Computed values

We ran B3LYP-D4/C-PCM on the second TS in the aqueous Cd-S bond-breaking reaction between HCl and the Cd(OH)(H<sub>2</sub>O)<sub>2</sub>-SH cluster model of CdS (3 further explicit waters, etchant at 1 mol/L, its parts already together, a path on which the metal first binds the new group; at this point: Cd-S breaks) and found that its Cd–S distance to the leaving group is 3.497 Å and its imaginary frequency magnitude is 60 cm^-1.